Compound & System & Method & Mean nearest-neighbour distance [Å] & Separation of the film's two opposite outermost atomic planes [Å] & Shortest interatomic distance [Å] \\
\hline
anti-ThCr2Si2-type BiLa2O2(101) slab & 3.9 Å film & PBEsol & 2.466 & 1.993 & 2.246 \\